- amorphous oxide with a metal composition of In:Ga:Zn = 3:2:1, In atom (neighbours O at 2.01, 2.05, 2.10, 2.15, 2.40 and 2.63 Å; nearest metal Ga at 2.94 Å; 3.39 Å from the defect) at interstitial H (charge +1; as a hydroxyl; nearest metals Zn at 2.4 Å, Ga at 2.5 Å, In at 2.6 Å, In at 2.9 Å and Ga at 3.0 Å): LAK on r²SCAN geometries (remark: such values missed their lab check, which had only other elements; a learned potential made the glass) C_Q (e²qQ/h) of ¹¹⁵In -294 MHz, ηQ 0.34
- gas-phase reaction Zn(C2H5)(acac) → Zn(C2H5)(CH3) + CH3C(O)CHCO, acac: acetylacetonate: transition-state theory on r²SCAN-D4//PBE0-D3(BJ) with Lindemann falloff (remark: the same calculation in ωB97M-V missed its lab check on main-group rates; the saddle lies below the separated products; a bond opens before this saddle, over an unknown barrier) log10 of an upper bound on the rate constant in s⁻¹ at 300 °C, in 100 Pa of N2 -6.7
- H2O + GaCl2(SbH2)(H2O) → GaCl2(OH)(H2O) + SbH3 (in water), undissociated solutes at 1 mol L⁻¹ in pure water, no explicit solvent molecules: ωB97M-V/SMD//B3LYP-D4 (remark: checked against only a few measurements) ΔrG(25 °C) 8.7 kJ/mol, change in electronic energy on reaction 30.2 kJ/mol
- wurtzite GaN alloyed with La at 41.7% of the cation sites, no applied stress, one SQS realization with cell contents Ga28La20N48: HSE06 hybrid DFT (remark: this method missed its lab check) calculated band-gap energy (counting any defect levels) 2.20 eV
- short-circuited SrRuO3/BaTiO3/SrRuO3 (001) capacitor with a tetragonal P4mm film and SrO-terminated electrodes, 9 cation planes thick, ending in TiO2, cubic perovskite SrRuO3 strained to fit the film, abrupt single-domain model, polarity named as it started: RPBE on r²SCAN+rVV10 geometries (remark: not checked against measurements; the film is so thin that its interfaces distort its middle; the film lost most of its polarization as it relaxed) normal component of the electric field within the film (negative if directed against the polarisation) -0.5 MV/cm
- the reaction CoH(PF3)4(g) + 1/2 Si2H6(g) → CoSi(s) + 4 PF3(g) + 2 H2(g): RPBE//rev-vdW-DF2 (remark: this method missed its lab check, putting depositions too far uphill) ΔE_rxn (electronic) 0.27 eV, free energy of reaction, ΔGr, at 200 °C and a partial pressure of 1 bar for each gas -3.13 eV, free energy of reaction, ΔGr, at 300 °C and a partial pressure of 1 bar for each gas -3.76 eV, free energy of reaction, ΔGr, at 400 °C and a partial pressure of 1 bar for each gas -4.39 eV
- Mo(110)-(2×1) with 0.5 ML of O in threefold hollow sites, reacted HCl (split into Cl (on Mo) and H (on Mo)), surface coverage 0.89 nm⁻²: r²SCAN on r²SCAN+rVV10 geometries (remark: other products may be lower) work function after adsorption 5.20 eV
- Mg and Si co-doped wurtzite GaN (16.7% and 16.7% of cation sites, respectively), no applied stress, one SQS realization with cell contents Ga32Mg8Si8N48: DFT (PBEsol) (remark: not checked against measurements) unit-cell dimension a 3.172 Å, unit-cell edge c 5.137 Å
- amorphous oxide with a metal composition of In:Ga:Zn = 2:1:1, Zn atom (bonded to 3 O; to 5 O without the defect; 2.40 Å from the defect) at an O vacancy holding one H (charge -1; as H on metal; the missing O was bonded to 2 Ga and 1 Zn; nearest metals Ga at 1.7 Å, Ga at 1.9 Å, Zn at 2.4 Å, Ga at 2.6 Å and Ga at 3.7 Å): r2SCAN meta-GGA (remark: such values missed their lab check; a learned potential made the glass; the structure isn't a minimum in HSE06; metals trap two of the electrons, and in HSE06 such forms are almost never as stable as charge +1) C_Q(⁶⁷Zn) -24.3 MHz, ηQ 0.53
- an isolated pair of neutral O and Bi atoms, lowest electronic state found, spin-unrestricted: scalar-relativistic Hartree-Fock (remark: unlike r2SCAN's) N↑ − N↓ at 0.7 Å separation 3, N↑ − N↓ at 1.1 Å separation 3
- W_2/Si0.5Ge0.5(100)-(2×1) with each surface dimer atom capped by one H, most stable structure found, including reactions with the surface: rev-vdW-DF2 (remark: the same calculation in r2SCAN+rVV10 missed its lab check; it reacts with the surface, and a lower structure may well be missing) per-atom dissociation energy of the supported cluster into isolated adatoms 1.18 eV, energy per metal atom referenced to the bulk phase of the metal 2.58 eV, Eb = (E_slab + n E_atom − E_cluster/slab)/n 6.15 eV
- amorphous SiO2 with 4.1 OH per nm², reaction C4H7O2* + H* → C3H8 + CO2* at a full inhibitor layer of butanoic acid (bound by nPrCOOH + OH* → C4H7O2* + H2O; 3.4 per nm²), 1.45 nm² cell: ωB97M-V//r²SCAN+rVV10 (remark: r2SCAN+rVV10 missed its lab check on layers' densities and losses; one patch of a glass that a learned potential made; the gaseous product is hardly bound there; the slab has a lower form) reaction energy to the adsorbed products 2.73 eV
- amorphous oxide with a metal composition of In:Ga:Zn = 1:2:1, Zn atom (bonded to 4 O; to 5 O without the defect; 2.34 Å from the defect) at an O vacancy holding two H (charge +2; as one H on metal and a hydroxyl; the missing O was bonded to 1 In, 2 Ga and 1 Zn; nearest metals Ga at 1.7 Å, Ga at 2.2 Å, In at 2.4 Å, Zn at 2.5 Å and Zn at 3.6 Å): r2SCAN meta-GGA (remark: not checked against measurements; a learned potential made the glass; without the cell's charged background, about 0.2 eV higher per unit of positive charge; with the core hole its sign may differ) initial-state zinc 1s core-electron binding energy minus its mean value in the film without defects 0.25 eV, initial-state ΔBE(Zn 1s) vs. the same atom without the defect 0.39 eV
- gas-phase dissociation ZnCl2(OMe2)⁺ → ZnCl(OMe2) + Cl⁺: ωB97M-V//ωB97X-D3(BJ) (remark: not checked against measurements) dissociation energy at 0 K 7.57 eV
- an O vacancy near the interface of Si4O5N2 on Si(001), 4.7 Å into the amorphous Si4O5N2 from interface 1, total charge 0, reaction: among the atoms of Si-Si + H2O, a step that breaks O-H and forms Si-H: RPBE (remark: one path at one site in one model; a more direct path may be much lower; may include a change elsewhere in the stack; not checked against measurements) forward energy barrier 0.31 eV, back-reaction barrier, Eb,rev 3.08 eV
- reaction Cu(P(CH3)3)* → Cu* + P(CH3)3* on Al-terminated θ-CuAl2(001) precovered with 10.9 Al per nm², surface cell area 1.46 nm²: RPBE//rev-vdW-DF2 (remark: this method puts whole depositions too far uphill) reaction energy relative to isolated adsorbed species, without coadsorbate interactions -0.17 eV